We ran r2SCAN meta-GGA on NO2PaRa in P4/mmm, No. 123 and found that its theoretical least direct gap is 2.31 eV and its theoretical band gap with spin-orbit coupling is 1.71 eV. We ran r2SCAN meta-GGA on B20 GaPd and found that its plasma frequency is 4.69 eV, its rms Fermi velocity is 6.91 ×10⁵ m/s and its resistivity times mean free path is 16.2 ×10⁻¹⁶ Ω m². When NaSbSeTe in R3m, No. 160 is calculated with r2SCAN+rVV10, the electron effective mass is 0.19 m_e. We ran r2SCAN meta-GGA on Ca2LaY in P4mm, No. 99 and found that its unscreened plasma energy of free electrons is 1.97 eV, its least unscreened plasma energy over polarisations is 1.43 eV, its lowest plasmon is 9.66 eV, its plasmonic quality −ε1/ε2 at 633 nm is 0.54, its sunlight absorbed by an opaque piece is 37 % and its daylight through a 10 nm film is 34 %. When Co2GaGe2 in P-3m1, No. 164 is calculated with r2SCAN meta-GGA, the formation energy is -0.1 eV/atom. When BaSrIr2 in Amm2 is calculated with r2SCAN meta-GGA, the field gradient Vzz (Ba) is 3.80 ×10²¹ V/m², the field gradient's asymmetry (Ba) is 0.11, the quadrupole coupling size (Ba) is 21.7 MHz, the highest NQR line (Ba) is 10.9 MHz, the field gradient Vzz (Sr) is 4.16 ×10²¹ V/m² and the field gradient's asymmetry (Sr) is 0.66. We ran r2SCAN+rVV10 on Bi2Mg2Y in P-3m1, No. 164 and found that its mean Bader charge (Y) is 1.56 e, its mean Bader charge (Mg) is 1.52 e and its mean Bader charge (Bi) is -2.30 e. We ran r2SCAN+rVV10 on Cl4OsTb4 in C2/c, No. 15 and found that its mean Bader charge (Tb) is 1.54 e, its mean Bader charge (Os) is -2.87 e and its mean Bader charge (Cl) is -0.82 e. We ran HSE06 hybrid DFT on FeMg4O5 in P-1, No. 2 and found that its theoretical band gap is 3.4 eV. When AlNaO4Pt in Imma, No. 74 is calculated with r2SCAN meta-GGA, the shear modulus is 62.4 GPa, the Young's modulus is 165 GPa, the Poisson ratio is 0.32, the density is 6.60 g/cm³, the hydrostatic bulk modulus is 148 GPa and the universal anisotropy index is 0.95. We ran r2SCAN+SOC on NiPt9Zr2 in P4/mmm, No. 123 and found that its magnetic anisotropy constant is 0.11 MJ/m³ and its magnetic anisotropy energy is 0.13 meV per magnetic atom. When BF7Sn2 in Pnma, No. 62 is calculated with r2SCAN+rVV10, the field gradient Vzz (B) is -0.073 ×10²¹ V/m², the field gradient's asymmetry (B) is 0.38, the quadrupole coupling size (B) is 0.071 MHz and the highest NQR line (B) is 0.037 MHz. We ran r2SCAN meta-GGA on Ag6Mg6Sr in Immm, No. 71 and found that its states at the Fermi level is 0.42 per eV per atom. When AgBiO3 in Cmmm, No. 65 is calculated with r2SCAN meta-GGA, the states at the Fermi level per eV per atom of its element (Ag 4d) is 0.21, the states at the Fermi level per eV per atom of its element (Bi 6s) is 0.14, the states at the Fermi level per eV per atom of its element (Bi 6p) is 0.024 and the states at the Fermi level per eV per atom of its element (O 2p) is 0.22. We ran r2SCAN meta-GGA on CSi3Tm5 in P6_3/mcm, No. 193 and found that its interband ε2 (0.5 eV) is 29, its interband ε2 (0.75 eV) is 17, its interband ε2 (1 eV) is 23, its interband ε2 (1.25 eV) is 29, its interband ε2 (1.5 eV) is 17 and its interband ε2 (2 eV) is 14. We ran r2SCAN+U on CeI6LiRb2 in Fm-3m, No. 225 and found that its band centre from the valence band top (filled shells, I 5p) is -1.64 eV.